{"compound": "LaB6(111) slab", "space_group": "Pm-3m, #221", "system": "outermost layer 3 B, subsurface La", "method": "DFT-r2SCAN", "outward relaxation of surface B atoms relative to the slab center [Å]": -0.14}
{"compound": "VTe4", "space_group": "P4/mcc", "system": "(110) surface, ending in Te over Te and V", "method": "r2SCAN+rVV10", "outward relaxation of surface Te atoms relative to the slab center [Å]": -0.10}
{"compound": "Sr3MgRh3(001) slab", "space_group": "Cmcm, #63", "system": "outermost layer a half layer of SrRh, subsurface Sr", "method": "DFT-r2SCAN", "outward relaxation of surface Sr atoms relative to the slab center [Å]": 0.14, "outward relaxation of surface Rh atoms relative to the slab center [Å]": -0.45}
{"compound": "As2Te2Se(01-18) slab", "space_group": "R-3m, #166", "system": "outermost layer Te, subsurface As", "method": "r2SCAN+rVV10", "outward relaxation of surface Te atoms relative to the slab center [Å]": -0.01}
{"compound": "ZrPt", "space_group": "Cmcm", "system": "(021) surface, ending in Pt over Zr", "method": "DFT-r2SCAN", "outward relaxation of surface Pt atoms relative to the slab center [Å]": -0.24}
{"compound": "SrTeO3(001) slab", "space_group": "P2_1/c, #14", "system": "outermost layer O, subsurface Sr", "method": "DFT-r2SCAN", "outward relaxation of surface O atoms relative to the slab center [Å]": 0.19}
{"compound": "Fe3Ni2", "space_group": "Immm", "system": "(011) surface, ending in half a plane of Fe over Fe and Ni", "method": "DFT-r2SCAN", "outward relaxation of surface Fe atoms relative to the slab center [Å]": -0.16}
{"compound": "Mo3B2(201) slab", "space_group": "P4/mbm, #127", "system": "outermost layer B, subsurface Mo", "method": "DFT-r2SCAN", "outward relaxation of surface B atoms relative to the slab center [Å]": -0.11}
{"compound": "Ti4CN3(010) slab", "space_group": "P2/c, #13", "system": "outermost layer Ti2N2, subsurface Ti2CN", "method": "DFT-r2SCAN", "outward relaxation of surface Ti atoms relative to the slab center [Å]": -0.14, "outward relaxation of surface N atoms relative to the slab center [Å]": -0.07}
{"compound": "Li2RhAl", "space_group": "F-43m", "system": "(110) surface, ending in Li2RhAl over Li2RhAl", "method": "DFT-r2SCAN", "outward relaxation of surface Rh atoms relative to the slab center [Å]": -0.24, "outward relaxation of surface Al atoms relative to the slab center [Å]": -0.15}
{"compound": "DyMoB4(211) slab", "space_group": "Pbam, #55", "system": "outermost layer DyMoB4, subsurface DyMoB4", "method": "DFT-r2SCAN", "outward relaxation of surface Dy atoms relative to the slab center [Å]": 0.00}
{"compound": "BaCo(SeO3)2(100) slab", "space_group": "Pnma, #62", "system": "outermost layer SeO2, subsurface O", "method": "r2SCAN+U", "outward relaxation of surface Se atoms relative to the slab center [Å]": 0.09}
{"compound": "BaBi2O5(021) slab", "space_group": "Cmcm, #63", "system": "outermost layer O, subsurface Ba", "method": "DFT-r2SCAN", "outward relaxation of surface O atoms relative to the slab center [Å]": -0.12}
{"compound": "Y2CdS4 thiospinel(111) slab", "system": "outermost layer a half layer of Y, subsurface Cd", "method": "r2SCAN+rVV10", "outward relaxation of surface Y atoms relative to the slab center [Å]": -0.31}
{"compound": "C4H4N4O2Zn(10-2) slab", "space_group": "P2_1/c, #14", "system": "outermost layer H, subsurface O", "method": "r2SCAN+rVV10", "outward relaxation of surface H atoms relative to the slab center [Å]": -0.06}
{"compound": "clinopyroxene CaFeGe2O6(010) slab", "system": "outermost layer 2 O, subsurface Ca", "method": "r2SCAN+U", "outward relaxation of surface O atoms relative to the slab center [Å]": -0.01}
{"compound": "Sc2RuZn3(01-12) slab", "space_group": "R-3m, #166", "system": "outermost layer a half layer of Zn, subsurface Sc", "method": "DFT-r2SCAN", "outward relaxation of surface Zn atoms relative to the slab center [Å]": -0.15}
{"compound": "SrVHTeO6(100) slab", "space_group": "P2_1/c, #14", "system": "outermost layer SrHO, subsurface O", "method": "DFT-r2SCAN", "outward relaxation of surface Sr atoms relative to the slab center [Å]": -0.29, "outward relaxation of surface O atoms relative to the slab center [Å]": 0.10, "outward relaxation of surface H atoms relative to the slab center [Å]": -0.59}
{"compound": "MgB2C2(112) slab", "space_group": "Cmce, #64", "system": "outermost layer a half layer of B4C2, subsurface C", "method": "DFT-r2SCAN", "outward relaxation of surface B atoms relative to the slab center [Å]": -0.16, "outward relaxation of surface C atoms relative to the slab center [Å]": -0.33}
{"compound": "LaPO4(011) slab", "space_group": "P2_1/c, #14", "system": "outermost layer O, subsurface O and La", "method": "DFT-r2SCAN", "outward relaxation of surface O atoms relative to the slab center [Å]": -0.01}
{"compound": "AuCu3-type YSn3", "space_group": "Pm-3m", "system": "(110) surface, ending in half a plane of YSn over 2 Sn", "method": "DFT-r2SCAN", "outward relaxation of surface Y atoms relative to the slab center [Å]": -0.47, "outward relaxation of surface Sn atoms relative to the slab center [Å]": -0.10}
{"compound": "C6H2Cl3OTl(20-1) slab", "space_group": "C2/c, #15", "system": "outermost layer Cl, subsurface TlHOCl", "method": "r2SCAN+rVV10", "outward relaxation of surface Cl atoms relative to the slab center [Å]": -0.06}
{"compound": "CuHg2GaTe4(101) slab", "space_group": "I-42m, #121", "system": "outermost layer a half layer of Cu, subsurface Te", "method": "r2SCAN+rVV10", "outward relaxation of surface Cu atoms relative to the slab center [Å]": -1.21}
{"compound": "Zr5AlSb3(0001) slab", "space_group": "P6_3/mcm, #193", "system": "outermost layer a half layer of Zr2Al, subsurface Zr3Sb3", "method": "DFT-r2SCAN", "outward relaxation of surface Zr atoms relative to the slab center [Å]": -0.20, "outward relaxation of surface Al atoms relative to the slab center [Å]": 0.33}